{"formula": "tetragonal strontium hydride bromide (SrHBr)", "sg": "P4/nmm", "xc": "PBE+D3(BJ)", "remark": "without LO-TO splitting", "highest-frequency Γ mode without LO–TO splitting [cm^-1]": 917}
{"formula": "tetragonal PbSi₉", "sg": "I-4", "xc": "DFT-PBE", "remark": "without LO-TO splitting", "highest-frequency Γ mode without LO–TO splitting [cm^-1]": 486}
{"formula": "hexagonal VMo₂N₃", "sg": "P-6m2", "case": "+2.4% biaxial strain in the (11-20) plane", "xc": "PET-OMat-S (machine-learned potential)", "volume per atom [Å^3/atom]": 9.9}
{"formula": "hexagonal Sc₂BiAlO₆", "sg": "P-6m2", "xc": "DFT (LDA)", "remark": "doubtful: it includes the strain energy of another functional's geometry", "formation energy from the elements [eV/atom]": -2.77}